r2SCAN gives Au1 Cs1 N12 in C2/c a nearest-neighbour N–N distance of 1.14 angstrom, an Au–N nearest-neighbor distance of 2.04 angstrom and a Cs–N nearest-neighbor distance of 3.27 angstrom.
r2SCAN predicts that Ag2 Ca1 S4 Ti1 in I-42m has a Ti–S nearest-neighbor distance of 2.27 angstrom, an Ag–S nearest-neighbor distance of 2.55 angstrom and a Ca–S nearest-neighbor distance of 2.74 angstrom.
r²SCAN+rVV10 predicts that Os1 P4 Rb6 in P63mc has an Os–P nearest-neighbor distance of 2.26 angstrom and a Rb–P nearest-neighbor distance of 3.36 angstrom.
r2SCAN predicts that Zr6Mn2Au in Immm has a nearest-neighbour Mn–Mn distance of 2.55 angstrom, a Zr–Mn nearest-neighbor distance of 2.63 angstrom and a Zr–Au nearest-neighbor distance of 2.90 angstrom.
r2SCAN predicts that Y2Ag3SbSe6 in C2/m has an Ag–Se nearest-neighbor distance of 2.85 angstrom, a Sb–Se nearest-neighbor distance of 2.87 angstrom and an Y–Se nearest-neighbor distance of 2.87 angstrom.
r2SCAN gives Au3 Pd12 Ti1 in P4/mmm a nearest-neighbour Pd–Pd distance of 2.71 angstrom, a Ti–Pd nearest-neighbor distance of 2.71 angstrom and a Pd–Au nearest-neighbor distance of 2.79 angstrom.
r²SCAN+rVV10 predicts that Mn2 Te6 Tl2 V1 in C2/m has a Mn–Te nearest-neighbor distance of 2.75 angstrom, a V–Te nearest-neighbor distance of 2.77 angstrom and a Tl–Te nearest-neighbor distance of 3.29 angstrom.
r2SCAN predicts that Ge1 Hf1 Zn2 in P4/mmm has a Hf–Ge nearest-neighbor distance of 2.78 angstrom and a nearest-neighbour Zn–Zn distance of 2.78 angstrom.
r2SCAN gives Al4 Li9 in C2/m a nearest-neighbour Al–Al distance of 2.68 angstrom, a nearest-neighbour Li–Li distance of 2.68 angstrom and a Li–Al nearest-neighbor distance of 2.71 angstrom.
r2SCAN gives Ge1 Li1 Os1 Ta1 in F-43m a Li–Ge nearest-neighbor distance of 2.65 angstrom, a Li–Ta nearest-neighbor distance of 2.65 angstrom and a Ta–Os nearest-neighbor distance of 2.65 angstrom.
r2SCAN gives GdThB8 in Cmmm a nearest-neighbour B–B distance of 1.65 angstrom, a Gd–B nearest-neighbor distance of 2.75 angstrom and a Th–B nearest-neighbor distance of 2.77 angstrom.
r2SCAN gives Al1 Ni1 Ti1 in P-62m a Ni–Al nearest-neighbor distance of 2.37 angstrom and a Ti–Ni nearest-neighbor distance of 2.60 angstrom.
r2SCAN predicts that C4 Mg1 Y3 in Immm has a nearest-neighbour C–C distance of 1.42 angstrom, a Mg–C nearest-neighbor distance of 2.42 angstrom and an Y–C nearest-neighbor distance of 2.53 angstrom.
r2SCAN gives Cs1 Hf1 O3 Rb1 in C2/c a Hf–O nearest-neighbor distance of 1.92 angstrom, a Rb–O nearest-neighbor distance of 2.76 angstrom and a Cs–O nearest-neighbor distance of 3.04 angstrom.
r2SCAN predicts that Ag6 Ca2 Ga1 in R-3m has an Ag–Ga nearest-neighbor distance of 2.67 angstrom and a Ca–Ag nearest-neighbor distance of 3.15 angstrom.
r2SCAN predicts that C6 Fe1 Fr2 Mn1 N6 in Fm-3m has a C–N nearest-neighbor distance of 1.17 angstrom, a Fe–C nearest-neighbor distance of 1.88 angstrom, a Mn–N nearest-neighbor distance of 2.21 angstrom and a Fr–N nearest-neighbor distance of 3.74 angstrom.